Calculations on AlBeCdAgS4 [Pc] with r2SCAN+rVV10 yield a bulk modulus K of 76 GPa.